Simulation summary

We ran r2SCAN-D4//ωB97X-D3(BJ) on the gas-phase ligand-exchange reaction InH2(CH3) + SiH4 → InH3 + SiH3CH3 (remark: not checked against measurements) and found that its activation enthalpy at 298 K relative to the separated reactants on the singlet surface is 111.5 kJ mol⁻¹.
When an O atom (in C3HCoNO4; bonded to C; accepting an H bond from O; one of 3 alike) of reacted Co(CO)3(NO) (turned into C3HCoNO4 (with H from the slab, on Si)) on (2×1)-reconstructed Si(100) surface with one Si–OH and one Si–H per dimer, all Si–OH on the same side of the row (coverage 0.85 per nm²) is calculated with PBEsol ΔSCF on r2SCAN+rVV10 geometries (remark: its lab check passed, but had no case like this; the surface is metastable, as it has a lower form; other products may be lower), the E_B(O 1s) (adsorbate-free surface E_vac = 0, calibrated to one experimental line) is 537.41 eV.
We ran r²SCAN on an O atom (bonded to 2 In and 1 Ga; 3.58 Å from the defect) at an O vacancy with one H 4.1 Å away (charge -1; as H on metal; the missing O was bonded to 2 Ga and 1 Zn; the metals nearest to the vacant site are In at 2.0 Å, In at 2.1 Å, In at 2.4 Å, Ga at 2.8 Å and Ga at 3.5 Å) in amorphous InGaZnO4 (remark: not checked against measurements; a learned potential made the glass; it may ionize in a larger cell; metals trap two of the electrons, and in HSE06 such forms are almost never as stable as charge +1; without the cell's charged background, about 0.2 eV higher per unit of positive charge; with the core hole its sign may differ) and found that its O 1s binding energy shift without final-state effects, relative to the O average in the defect-free film is -0.53 eV and its initial-state ΔBE(O 1s) vs. the same atom without the defect is -0.34 eV.
When a metal with a share of the trapped electrons at interstitial H (charge -1; with two electrons trapped on metals) in amorphous In2O3 is calculated with r²SCAN (remark: such values missed their lab check, which had only other elements; a learned potential made the glass; most sites may ionize in a larger cell; some sites aren't minima in HSE06; most sites include a lasting rearrangement of the glass; most sites are probably less stable than at charge +1), the ¹¹⁵In NMR quadrupolar coupling magnitude abs(C_Q), averaged over 63 In sites is 227 MHz, the lowest absolute value of C_Q(¹¹⁵In) across 63 sites occupied by indium is 63 MHz, the maximum magnitude of the ¹¹⁵In quadrupolar coupling constant C_Q over 63 In sites is 440 MHz, the ¹¹⁵In NQCC (C_Q) magnitude scatter (1σ, N = 63 In sites) is 80 MHz, the mean absolute ¹¹⁵In NQCC (C_Q) for the 10 sites with 3 O in the first coordination shell is 307 MHz and the mean absolute ¹¹⁵In NQCC (C_Q) for the 41 sites with 4 O in the first coordination shell is 220 MHz.
We ran HSE06 on an O vacancy in amorphous In-Ga oxide (In:Ga = 1:2) (mean over 5 sites with 3 Ga around the O site, Fermi level at the conduction band minimum, against ½O2) (remark: a learned potential made the glass; not checked against measurements) and found that its defect formation energy E^f[X^q] for q = +2 is 3.82 eV.
We ran harmonic transition-state theory on RPBE//rev-vdW-DF2 on Hf(NH3)F4(ads) → Hf(NH2)F4(ads) + H(ads) on HfN(100) with mixed Hf/N termination and found that its 200 °C forward rate constant, log10(k/s⁻¹) is 0.6, its 300 °C forward rate constant, log10(k/s⁻¹) is 2.5, its 400 °C forward rate constant, log10(k/s⁻¹) is 3.9 and its log10 of the reverse rate coefficient in s⁻¹ per surface site at 300 °C, for unit coverages of the reacting species is -9.9.
When cleavage on the (111) plane of BN (space group F-43m) (cut between atomic planes 1.56 Å apart, with B outermost on one side and N on the other) is calculated with r²SCAN (remark: on a k-mesh that may miss the band edges), the calculated bandgap at a rigid opening displacement of 1.05 Å is 1.23 eV, the calculated bandgap at a rigid opening displacement of 1.4 Å is 0.77 eV, the calculated bandgap at a rigid opening displacement of 1.9 Å is 0.67 eV, the calculated bandgap at a rigid opening displacement of 2.6 Å is 0.00 eV and the calculated bandgap at a rigid opening displacement of 3.6 Å is 0.00 eV.
When P on Ge's site with added H near the interface of pseudomorphic Si0.5Ge0.5 on Si(001) (3.5 Å into the Si0.5Ge0.5 from interface 1) is calculated with r²SCAN (remark: one site in one model; the passivant doesn't stay bonded at the defect; not checked against measurements), the energy gain upon attaching an isolated hydrogen atom with the electron chemical potential at the VBM of Si0.5Ge0.5 is 1.21 eV, the energy gain on capture of a neutral H atom from vacuum (Fermi level at the centre of the Si0.5Ge0.5 gap, positive if exothermic) is 1.42 eV and the H binding energy E_b (free-atom reference, positive if bound, E_F at the Si0.5Ge0.5 CBM) is 1.63 eV.